Simulation summary

ordered In₀.₂₅Al₀.₇₅P [P4̄3m, #215], Pb_In, chemically ordered alloy, elemental reservoirs (Δμ_i = 0 for all species) by DFT-HSE06 (remark: a lower state may be missing; not checked against measurements) → formation energy with the Fermi level at midgap 1.44 eV, most stable charge state with the Fermi level at midgap 1 e, E_form at the VBM (q = +1) 0.24 eV, E_form at the VBM (q = 0) 2.05 eV, E_form at the VBM (q = -1) 4.27 eV